DFT results

According to ωB97M-V/SMD//B3LYP-D4, the aqueous oxidation of the Si-Si bond of SiH-Si under the dimer of a nine-atom cage cut from Si(100) and capped with H (a cluster model of silicon) by HO2⁻ (3 further explicit waters, etchant at 1 mol/L, multistep oxidation) (remark: this method missed its lab check) has a Gibbs free energy of the reactant complex relative to the separated reactants at 25 °C of 15.5 kJ mol⁻¹, a G_rel (intermediate, scissile bond intact, 25 °C, zero at separated reactants) of 7.9 kJ mol⁻¹, a Gibbs free energy of TS2 (Si–O bond formation, Si–Si and O–O bond cleavage) relative to the separated reactants at 25 °C of 45.5 kJ mol⁻¹ and a Gibbs free energy change from the separated reactants to the product complex at 25 °C of -481.5 kJ mol⁻¹.